Calculated properties

| Compound | Symmetry | Method | Wavelength (dip in reflectance) [nm] | Reflectance (dip in reflectance) [%] |
|---|---|---|---|---|
| hexagonal scandium platinum germanide (ScPtGe) | P-62m | DFT-r2SCAN | 630 | 46 |